Calculated properties

At the r²SCAN ΔSCF on r²SCAN+rVV10 geometries level, a C atom (bonded to 3 H and C; one of 2 alike) of intact adsorbed acetylacetone (enol) on hydroxylated monoclinic ZrO2(-111), with 4.5 bridging OH per nm² (coverage 0.75 per nm²) (remark: not checked against measurements; at best metastable, as a reacted form is lower; a bond of the surface opens) shows a core-level C 1s binding-energy shift relative to C bonded to 3 H and C in gaseous Hacac, a mean over 2 such atoms of -1.30 eV, an initial-state part of the C 1s shift (relative to C bonded to 3 H and C in gaseous Hacac, a mean over 2 such atoms) of -0.17 eV and a final-state (screening) part of the C 1s shift (relative to C bonded to 3 H and C in gaseous Hacac, a mean over 2 such atoms) of -1.13 eV.

At the HSE06 level, Ca on Al's site next to Hf on Al's site in wurtzite AlN (P63mc) (charge +1, spin 1/2, about C1 symmetry, nucleus: Ca with 5 N at 2.16 to 2.76 Å, part of the defect, 2.19 Å from the atom with the most spin) (remark: the sign means little, as η is near 1) shows a ⁴³Ca quadrupolar coupling constant C_Q of 2.97 MHz and an asymmetry parameter η of 0.97.

At the r²SCAN-D4//ωB97X-D3(BJ) level, the gas-phase ion-pair formation e⁻ + As(NEt2)2(OH) → As(NEt2)(OH)⁻ + NEt2⁺ (rearranged) + e⁻ (remark: not checked against measurements) shows a reaction threshold energy from thermochemistry at 0 K of 6.71 eV.

According to HSE06, La_Hf in HfO2 (hafnia) (Pca21, #29) (net spin 3 μB at charge +2 and 2 μB at charge +1) (remark: the same atoms are lower as another defect; the spin is unsure; such values missed their lab check) has an effective vibrational quantum ħΩ at charge +2 along the generalized coordinate Q between charge states +2 and +1 of 28 meV, a structural relaxation energy of the q = +1 state from the atomic positions of the q = +2 state of 1.50 eV, a S_HR in charge state +1, from the geometry of charge state +2 of 43, an effective vibrational quantum ħΩ at charge +1 along the generalized coordinate Q between charge states +2 and +1 of 31 meV and an emission linewidth at 0 K for electron capture by the +2 charge state of 0.61 eV.

According to r²SCAN+rVV10, an antiparallel bilayer of MgBr2 on ZrSe2 in AbC BaC stacking (sites lettered from the bottom, anions in capitals, strained to a common lattice) (remark: not checked against measurements) has an E_tot − E_tot(AbC AcB stacking) of 7.79 meV per unit cell, an interlayer distance between facing atomic planes of 3.291 Å, a dipole potential step (upper vacuum relative to lower vacuum) of 80.4 mV, a rigid-layer shear mode frequency of 12.7 cm-1, a layer-breathing phonon frequency with the layers treated as rigid of 30.2 cm-1 and a Δn_e transferred from the lower to the upper layer of -1.86 ×10¹² cm⁻².

At the binary-encounter-Bethe (BEB) theory on Hartree-Fock orbitals with an ωB97M-V threshold level, gaseous CrCp(CO)(NO) (name: carbonyl(cyclopentadienyl)(nitrosyl)chromium) (remark: not checked against measurements; its ionization threshold is unsure; spin-contaminated) shows a total electron impact ionisation cross-section at 50 eV of 16.6 Å², a total electron impact ionisation cross-section at 70 eV of 18.2 Å², a total electron impact ionisation cross-section at 100 eV of 18.4 Å², a total electron impact ionisation cross-section at 200 eV of 15.4 Å², a total electron impact ionisation cross-section at 500 eV of 9.48 Å² and a total electron impact ionisation cross-section at 1000 eV of 5.87 Å².

At the HSE06 level, the (Sc_Ga + Mn_Ga) complex in GaN (gallium nitride) (charge +2, spin 1, about Cs symmetry, nucleus: N with 1 Mn at 1.80 Å and 3 Ga at 2.04 Å, 1.8 Å from the atom with the most spin, mean of 2 alike) shows a nitrogen-14 hyperfine interaction tensor eigenvalue closest to zero of -0.55 MHz, a nitrogen-14 hyperfine interaction tensor eigenvalue with the middle absolute value of -0.98 MHz, an A(¹⁴N) principal value (largest in magnitude) of -8.20 MHz and a core-polarization correction to the ¹⁴N Fermi-contact hyperfine coupling of 2.27 MHz.

According to r2SCAN, Be on Ga's site next to S on O's site in β-Ga2O3 (C2/m) (charge +3, on the O site with 4 Ga at 1.87 to 2.07 Å and the Ga site with 6 O at 1.94 to 2.07 Å) has a mean Bader charge per atom for 2 Ga atoms lying 3.2 Å from the defect center of 1.98 e, an atoms-in-molecules (AIM) charge of one oxygen atom 3.6 Å from the defect's center of -1.28 e, a mean Bader charge per atom for 2 Ga atoms lying 3.8 Å from the defect center of 1.90 e, an atoms-in-molecules (AIM) charge of one oxygen atom 3.8 Å from the defect's center of -1.29 e and an atoms-in-molecules (AIM) charge of one oxygen atom 3.9 Å from the defect's center of -1.31 e.

At the r2SCAN level, a Zn atom (bonded to 3 O and 1 H; to 4 O without the defect; 1.80 Å from the defect) at an O vacancy holding two H (charge +2; as one H on metal and a hydroxyl; the missing O was bonded to 1 Ga and 3 Zn; nearest metals Zn at 1.8 Å, Zn at 1.9 Å, Ga at 2.2 Å, Zn at 2.9 Å and Ga at 3.3 Å) in amorphous In-Ga-Zn-O (In:Ga:Zn = 1:3:2) (remark: such values missed their lab check; a learned potential made the glass) shows a ⁶⁷Zn quadrupolar coupling constant C_Q of 12.9 MHz and an electric field gradient asymmetry parameter of 0.89.

According to DD-r²SCAN, Ti_Zn in sphalerite (zinc sulphide) (net spin 0 μB at charge +2 and 1 μB at charge +1) (remark: such barriers missed their lab check, and real ones can be far lower) has a classical hole-capture energy barrier from the crossing of the configuration-coordinate curves, initial charge +1 of 0.05 eV and a Marcus hole-capture barrier, q = +1 of 0.04 eV.

According to B3LYP-D4/C-PCM with no outer waters, [Sr(C2H4NO2)(OH)(H2O)6] in aqueous solution (distorted dodecahedral, singlet, ligand bound by 1 carboxyl O; ligand, in any protonation state: glycinate) has a highest vibrational wavenumber in the harmonic approximation of 3848 cm-1.

At the PBEsol ΔSCF on r²SCAN+rVV10 geometries level, a Si atom (in a molecule with no bond to the surface; bonded to 3 O and C) of intact adsorbed Si(nPr)(OMe)3 on α-cristobalite SiO2(101) slab with single (Q3) silanols at a coverage of 4.9 nm⁻² (coverage 0.61 per nm²) (remark: not checked against measurements) shows a core-level Si 2p3/2 binding-energy shift (relative to Si bonded to 3 O and C in gaseous Si(nPr)(OMe)3) of 0.92 eV.

According to PBEsol ΔSCF on r²SCAN+rVV10 geometries, a C atom (in C2H6N; bonded to 3 H and N; one of 2 alike) of the adsorbed product of the step ZrCp(NMe2)3 → Zr(C5H5)(NMe2)2* + NMe2* on bare TiN(100) (coverage 0.86 per nm²) (remark: its lab check passed, but had no case like this; the program warned about the relaxation's electronic state; the product may have lower forms; the hole is probably overscreened in this small cell) has a C 1s BE (vs. E_F, one-point calibration to experiment) of 286.03 eV.

According to r²SCAN+rVV10, one N2 molecule in GeO2 glass (at one cell's lowest site, centred 3.41 Å from the nearest atom of the undisturbed glass, closest contact N to O 3.13 Å) (remark: not checked against measurements; a learned potential made the glass) has a solution energy (relative to the free gas, negative if bound) of -0.29 eV and a solution-energy zero-point correction ΔE_ZPE of 0.02 eV.

According to rev-vdW-DF2, the fragmentation CH2OH(a) → CH2(a) + OH(a) on (210)-oriented HfSi with silicon termination (axis convention b < c < a) has a breaking C-O bond distance at the TS of 1.93 Å, an imaginary frequency of the transition state (magnitude, rigid slab) of 408 cm-1, a net Bader charge of the adsorbate at the transition state of -0.79 e and a ZPE correction to E_a,fwd of -0.11 eV.

At the r2SCAN level, He migration by the interstitial mechanism in BN (F-43m) (path: the lowest for long-range travel, charge 0) (remark: not checked against measurements) shows a migration barrier at a hydrostatic volumetric strain of -1.5% of 2.450 eV, a migration barrier at a hydrostatic volumetric strain of +1.5% of 2.336 eV, an E_m at -2% biaxial (001) in-plane strain, most favourable orientation of 2.495 eV, an E_m at +2% biaxial (001) in-plane strain, most favourable orientation of 2.257 eV, an E_m under [110] uniaxial stress at -1% strain (most favourable orientation) of 2.351 eV and an E_m under [110] uniaxial stress at +1% strain (most favourable orientation) of 2.291 eV.

According to rev-vdW-DF2, a GaSe-type Ga2SSe bilayer in AbbA BaaB stacking with the layers facing each other through their Se planes, each layer Se-Ga-Ga-S from the interface outward (sites lettered from the bottom, anions in capitals) (remark: not checked against measurements; sensitive to the choice of valence shells) has an interlayer distance between facing atomic planes of 3.264 Å.

According to HSE06, a Ge vacancy near the interface of SiO2 on Si0.75Ge0.25(110) strained to Si (6.5 Å into the Si0.75Ge0.25 from interface 2, at a site bonded to 1 Ge + 3 Si) (remark: one site in one model; includes a wider rearrangement of the stack; this method missed its lab check) has a trap energy E_T − E_v in Si0.75Ge0.25 band-edge reference, vertical transition 0 → -1 of 0.70 eV, an E(q = -1, geometry of q = 0) − E(q = -1, relaxed geometry) of 0.20 eV, a trap energy E_T − E_v in Si0.75Ge0.25 band-edge reference, vertical transition -1 → 0 of 0.31 eV, an E(q = 0, geometry of q = -1) − E(q = 0, relaxed geometry) of 0.20 eV and a configuration-coordinate difference ΔQ between the 0 and -1 charge states of 3.9 amu^½ Å.

At the DD-r²SCAN level, Al on Si's site next to interstitial O in diamond cubic Si (Fd-3m) (net spin 1 μB at charge 0 and 0 μB at charge -1) (remark: one charge is never the lowest (negative U)) shows a configuration-coordinate difference ΔQ between the q = 0 and q = -1 equilibrium geometries of 1.47 amu^½ Å and a max. atomic displacement, 0/-1 of 0.14 Å.

According to a mean-field microkinetic model on optB88-vdW//rev-vdW-DF2 (worse than guessing on published processes), thermal ALD of NiAl on Al-terminated NiAl(100) from Ni(tmeda)Cl2, then AlH3(N(CH3)3) (doses: 10 Pa for 2 s then 100 Pa for 10 s, with 5 s purges, tmeda: tetramethylethylenediamine) (remark: this model missed its lab check; growth from the precursor alone may be false; the precursor already loosens a ligand as it lands; the model has no sink for the precursor's carbon, so any that stays limits growth; saturation is unsure, as dense layers rebuild the surface; the cycles deposit an excess of the co-reactant's metal, off the film's composition, with solid AlN favoured; the amount may depend on the film's assumed reach; the co-reactant alone keeps depositing its own metal) has a net number of Al atoms deposited per unit area per cycle at 100 °C of 620 atoms/nm² and a net number of Ni atoms deposited per unit area per cycle at 100 °C of 12 atoms/nm².

At the r²SCAN+rVV10//rev-vdW-DF2 level, the reaction MoH2(EtCp)2* → MoH2(cyclo[C(CHCH3)CHCHCHCH])(EtCp)* + H* on Mo(110) (remark: the same calculation in rev-vdW-DF2 missed its lab check; an adsorbate's ring lies on the surface, and has nearly left its metal; it probably has a faster way to split) shows an activation energy (E_a) relative to the adsorbed reactant state of 0.30 eV.

According to DD-RSH-CAM, Pd_Ga in luzonite Ga0.75Al0.25As (an ordered alloy) has a free-to-bound emission linewidth at 300 K (hole capture in charge state -2) of 0.24 eV.

At the harmonic transition-state theory on RPBE//rev-vdW-DF2 level, AlH2(C5H5)(ads) → AlH(C5H5)(ads) + H(ads) on RhAl(110) with mixed Al/Rh termination (remark: an adsorbate's ring lies on the surface, and has nearly left its metal) shows a log10 of the forward rate constant in s⁻¹ at 200 °C of 12.7, a log10 of the forward rate constant in s⁻¹ at 300 °C of 12.8, a log10 of the forward rate constant in s⁻¹ at 400 °C of 12.8 and a base-10 logarithm of the per-site reverse rate constant in s⁻¹ at 300 °C and unit coverages of 12.5.

According to r2SCAN, an O atom (bonded to 2 Ga and 1 Zn; 3.50 Å from the defect) at interstitial H (charge -1; as H on metal; nearest metals Zn at 1.7 Å, Ga at 1.7 Å, Zn at 2.5 Å, Ga at 2.9 Å and Ga at 3.1 Å) in amorphous Ga-Zn oxide (Ga:Zn = 5:1) (remark: such values missed their lab check; a learned potential made the glass; usually not the lowest form at this charge) has a ¹⁷O C_Q of -5.34 MHz and an electric field gradient asymmetry parameter of 0.47.

At the optB88-vdW//rev-vdW-DF2 level, SiH4 adsorbed on Si-terminated MnP-type RhSi(011) (axes b < a < c) precovered with 15.2 Si per nm² (1.58 nm² cell) (remark: the same calculation in rev-vdW-DF2 missed its lab check on clean surfaces) shows an E_ads (negative if bound) of -0.35 eV.

According to HSE06 (relaxed in HSE06), F occupying the oxygen site in amorphous 3:1:1 In-Ga-Zn oxide (at an O site originally bonded to In at 2.06 Å, In at 2.06 Å, In at 2.17 Å) (remark: a learned potential made the glass; not checked against measurements; one site in one model; one of its charges may have a lower form; it settled at another place or with other bonds; includes a lasting rearrangement of the glass) has a transition level ε(+1/-1) measured down from the CBM of -0.56 eV.

At the G0W0@ωB97X-D3(BJ)//ωB97X-D3(BJ) level, gaseous TiCl3Br (name: bromotrichlorotitanium) (remark: not checked against measurements) shows a vertical ionization energy from occupied level 1 (counted from the HOMO, degenerate levels as one) of 11.3 eV, a vertical ionization energy from occupied level 2 (counted from the HOMO, degenerate levels as one) of 11.9 eV, a vertical ionization energy from occupied level 3 (counted from the HOMO, degenerate levels as one) of 12.7 eV, a vertical ionization energy from occupied level 4 (counted from the HOMO, degenerate levels as one) of 12.7 eV, a vertical ionization energy from occupied level 5 (counted from the HOMO, degenerate levels as one) of 13.0 eV and a vertical ionization energy from occupied level 6 (counted from the HOMO, degenerate levels as one) of 13.2 eV.

At the DD-PBE0 level, Ge self-diffusion in bulk diamond-cubic Ge (charge 0) (remark: not checked against measurements) shows an E_a (diffusion, incl. any defect formation) of 2.86 eV.

According to HSE06 ΔSCF on r²SCAN geometries, F on O's site next to a vacancy of O in cubic Sc2O3 (Ia-3) (charge -1, atom: Sc with 4 O at 2.05 to 2.22 Å and 1 F at 2.55 Å, 2.0 Å from the defect) (remark: such values missed their lab check, which had only other elements) has a scandium 2p core-electron binding energy minus its value at the same site in the defect-free lattice of -3.29 eV and a Sc 2p core-level binding energy shift relative to the average over Sc sites in the perfect crystal of -3.32 eV.

According to rev-vdW-DF2//r²SCAN+rVV10, the reaction Li* + F* + CH3COOH(g) → Li(CH3COO)* + HF(g) at a top Li atom (originally bonded to 5 F) on (100) facet of LiF (1.18 nm² cell) (remark: not checked against measurements) has an energy change on ligand uptake of 0.62 eV.

According to PBEsol, a NaCl-type MgO–BeO superlattice with (111) orientation (4 and 2 cation planes in turn, stress-free, space group P21/m, pseudocubic axes a ≤ b ≤ c, single domain at 0 K and fixed strain) (remark: not checked against measurements; r2SCAN+rVV10 misses the rise in permittivity seen in real (Be,Mg)O films) has a mean static relative permittivity of 9.32, a static ε_r normal to the layers of 8.31, a total (electronic + ionic) dielectric constant along a of 8.32, a static permittivity ε_b of 8.32 and a c-axis static dielectric constant of 11.3.

According to B2GP-PLYP-D3(BJ)//ωB97X-D3(BJ), the gas-phase dissociative electron attachment e⁻ + As(NH2)(NHtBu)2 → As(NHtBu)2 + NH2⁻ (remark: not checked against measurements) has a reaction threshold energy from thermochemistry at 0 K of 2.26 eV.